Computed values

r2SCAN+rVV10 run on (001)-oriented BaTiO3/BaZrO3 perovskite superlattice, 2 and 2 cation planes in turn, stress-free, space group Pnc2, pseudocubic axes a ≤ b (remark: not checked against measurements) finished: lattice constant a = 4.152 Å, lattice constant b = 4.152 Å, lattice constant c = 4.048 Å, volume per formula unit = 69.76 Å³, mean bond angle at the anions that join octahedra = 173.2 degrees, largest deviation of a cell angle from 90° = 0.3 degrees
DFT-r2SCAN run on layered hexagonal (flat-constrained) Al0.75Sc0.25N anion-doped with O on 6.25% of anion sites and charge-compensated by vacancies on 2.08% of cation sites, pinned to the wurtzite polymorph's (0001) surface mesh, biaxial in-plane strain of +2%, cation disorder from a single Al35Sc12N45O3 SQS (remark: not checked against measurements) finished: lattice constant a = 3.289 Å, lattice constant c = 4.383 Å
r2SCAN+rVV10 run on Cd-doped layered hexagonal ZnS (25% of cation sites, layers held flat), zero stress, one Zn36Cd12S48 special quasirandom structure (SQS) (remark: not checked against measurements) finished: lattice constant a = 4.045 Å, lattice constant c = 5.805 Å
r2SCAN+rVV10 run on rutile TiO2 supercell (16 formula units) with 2 Sc and 1 W substituting for Ti atoms, energetically most favorable arrangement found, stress-free monoclinic cell (Cm), referred to ideal rutile axes with a ≤ b (remark: not checked against measurements; the rutile cell can't hold a distortion that may lower it) finished: lattice constant a = 4.617 Å, lattice constant b = 4.617 Å, lattice constant c = 2.983 Å, volume per formula unit = 31.80 Å³, largest deviation of a cell angle from 90° = 0.3 degrees
DFT-PBEsol run on perovskite BaTiO3 with 2 Na for Ba and 2 Ta for Ti in 8 formula units, one quasi-random cell, stress-free, space group Cm, pseudocubic axes a ≤ b ≤ c (remark: not checked against measurements) finished: lattice constant a = 3.971 Å, lattice constant b = 3.971 Å, lattice constant c = 4.011 Å, volume per formula unit = 63.25 Å³, mean bond angle at the anions that join octahedra = 173.4 degrees, largest deviation of a cell angle from 90° = 0.2 degrees
r2SCAN+rVV10 run on perovskite CaTiO3 with 2 K at Ca sites and 2 Nb at Ti sites among 8 formula units, monoclinic Cc, single special quasirandom structure at zero stress, pseudocubic axes a ≤ b ≤ c (remark: not checked against measurements) finished: lattice constant a = 3.854 Å, lattice constant b = 3.854 Å, lattice constant c = 3.895 Å, volume per formula unit = 57.87 Å³
DFT (LDA) run on perovskite-type SrZrO3 with 2 Y on the Zr sublattice and 1 vacancy on the O sublattice per 8 formula units, unstressed, most stable arrangement identified, Pm space group, pseudo-cubic notation with a ≤ b ≤ c (remark: not checked against measurements) finished: lattice constant a = 4.063 Å, lattice constant b = 4.093 Å, lattice constant c = 4.102 Å, volume per formula unit = 68.22 Å³, mean bond angle at the anions that join octahedra = 152.4 degrees, largest deviation of a cell angle from 90° = 0.8 degrees
DFT-PBEsol run on Pca2₁ Hf0.5Zr0.5O2 with 12.5% Y on cation sites and 6.25% F on anion sites, zero stress, one Hf14Zr14Y4O60F4 special quasirandom structure (SQS) (remark: not checked against measurements) finished: lattice constant a = 5.276 Å, lattice constant b = 5.076 Å, lattice constant c = 5.108 Å
r2SCAN+rVV10 run on rock salt-type ZnS:Cd (41.7% of cations), zero stress, one Zn28Cd20S48 special quasirandom structure (SQS) (remark: not checked against measurements) finished: lattice constant a = 5.306 Å
DFT (LDA) run on BaTiO3 perovskite (2 N_O + 1 O vacancy per 8 f.u.), lowest-energy config. found, stress = 0, SG P1, pseudocubic a ≤ b ≤ c (remark: not checked against measurements) finished: lattice constant a = 3.933 Å, lattice constant b = 3.955 Å, lattice constant c = 3.991 Å, volume per formula unit = 62.08 Å³, mean bond angle at the anions that join octahedra = 172.4 degrees, largest deviation of a cell angle from 90° = 0.1 degrees
r2SCAN+rVV10 run on (Be, Si)-codoped GaN in the rocksalt structure (25% and 25% of cation sites, respectively), zero stress, one Ga24Be12Si12N48 special quasirandom structure (SQS) (remark: not checked against measurements) finished: lattice constant a = 4.113 Å
r2SCAN+rVV10 run on layered hexagonal (held flat) AlN with Y on 8.33% of the cation sites, clamped to the wurtzite phase's (0001) plane at -2% biaxial strain, one quasi-random Al44Y4N48 cell (remark: not checked against measurements) finished: lattice constant a = 3.103 Å, lattice constant c = 4.668 Å
DFT-PBEsol run on B4 GaN with 4.17% As occupancy of the anion site, Ga48N46As2 periodic cell, no epitaxial constraint, relaxed lattice (remark: not checked against measurements) finished: lattice constant a = 3.215 Å, lattice constant c = 5.237 Å
DFT (LDA) run on h-BN-like AlN with 6.25% Hf and 2.08% compensating vacancies on the cation sublattice, constrained to be planar, pinned to the wurtzite polymorph's (0001) surface mesh, biaxial in-plane strain of +1%, cation disorder from a single Al44Hf3N48 SQS (remark: not checked against measurements) finished: lattice constant a = 3.154 Å, lattice constant c = 4.376 Å
DFT-PBEsol run on Gd-doped layered hexagonal GaN (33.3% of cation sites, layers held flat), pinned to the wurtzite polymorph's (0001) surface mesh, biaxial in-plane strain of 0%, cation disorder from a single Ga32Gd16N48 SQS (remark: not checked against measurements) finished: lattice constant a = 3.405 Å, lattice constant c = 5.296 Å
r2SCAN+rVV10 run on sphalerite-structure AlN:(Ga,Gd) with 4.17 at.% Ga and 4.17 at.% Gd relative to all cations, zero stress, one Al44Ga2Gd2N48 special quasirandom structure (SQS) (remark: not checked against measurements) finished: lattice constant a = 4.410 Å
r2SCAN+rVV10 run on cation-codoped polar orthorhombic ZrO2 containing Sc (12.5% of cation sites) and W (6.25% of cation sites), zero stress, one Zr26Sc4W2O64 special quasirandom structure (SQS) (remark: not checked against measurements) finished: lattice constant a = 5.265 Å, lattice constant b = 5.040 Å, lattice constant c = 5.068 Å
DFT (LDA) run on rutile TiO2 with 4 interstitial H and 1 Ti vacancy in 16 formula units, lowest arrangement found, stress-free, space group P1, the ideal rutile cell's axes a ≤ b (remark: not checked against measurements; the rutile cell can't hold a distortion that may lower it) finished: lattice constant a = 4.563 Å, lattice constant b = 4.575 Å, lattice constant c = 2.917 Å, volume per formula unit = 30.45 Å³, largest deviation of a cell angle from 90° = 0.5 degrees
DFT-r2SCAN run on zinc blende ZnO with Na on 4.17% of the cation sites and B on 4.17% of the cation sites, stress-free, one quasi-random Zn44Na2B2O48 cell (remark: not checked against measurements) finished: lattice constant a = 4.522 Å
DFT-PBEsol run on TiO2 in the rutile structure with Sc on 2 of the Ti sites and 1 O site left vacant in 8 formula units, lowest-energy configuration found, (101) film coherently strained to RuO2, space group P1, ideal rutile axes (remark: not checked against measurements; the film keeps a shear from its dopants' order) finished: lattice constant a = 4.622 Å, lattice constant b = 4.469 Å, lattice constant c = 3.071 Å
DFT-r2SCAN run on sphalerite-structure AlN:(In,Lu) with 4.17 at.% In and 4.17 at.% Lu relative to all cations, zero stress, one Al44In2Lu2N48 special quasirandom structure (SQS) (remark: not checked against measurements) finished: lattice constant a = 4.426 Å
DFT-PBEsol run on (Ca, Hf)-codoped Al0.75Sc0.25N in the rocksalt structure (8.33% and 8.33% of cation sites, respectively), zero stress, one Al28Sc12Hf4Ca4N48 special quasirandom structure (SQS) (remark: not checked against measurements) finished: lattice constant a = 4.293 Å
r2SCAN+rVV10 run on In/F co-doped SrHfO3 perovskite (1 In replacing Hf and 1 F replacing O per 8 f.u.), lowest-energy config. found, stress = 0, SG P1, pseudocubic a ≤ b ≤ c (remark: not checked against measurements) finished: lattice constant a = 4.080 Å, lattice constant b = 4.080 Å, lattice constant c = 4.090 Å, volume per formula unit = 68.08 Å³, mean bond angle at the anions that join octahedra = 156.5 degrees, largest deviation of a cell angle from 90° = 0.3 degrees
r2SCAN+rVV10 run on TiO2 in the rutile structure with Y on 2 of the Ti sites and 1 O site left vacant in 8 formula units, lowest-energy configuration found, (101) film coherently strained to RuO2, space group P1, ideal rutile axes (remark: not checked against measurements; the rutile cell is partly reconstructed; the film keeps a shear from its dopants' order) finished: lattice constant a = 4.644 Å, lattice constant b = 4.474 Å, lattice constant c = 3.220 Å